trigonal aluminum vanadium sulfide Al$_{2}$VS$_{4}$ in P$\bar{3}$m1 was studied in r²SCAN+rVV10, where its theoretical VBM–CBM gap equals 0.98 eV.
cubic cesium gallium aluminum arsenide Cs$_{3}$Ga$_{9}$Al$_{4}$As$_{10}$ in Pm$\bar{3}$ was studied in r²SCAN+rVV10, where its density ρ equals 4.94 g/cm3, its decomposition energy (negative if stable) equals 73 meV/atom and its cohesion energy equals 3.32 eV atom⁻¹.
OsRe2I9 in P21/m was studied in HSE06, where its theoretical smallest direct band-gap energy E$_{g}$,dir equals 1.10 eV and its theoretical band gap including spin-orbit coupling equals 1.07 eV.
Within PBEsol, orthorhombic Sc-Hf-Zr compound Sc$_{6}$Hf$_{2}$Zr in Amm2 is found to have a magnetic moment per atom of 0.00 μB per atom.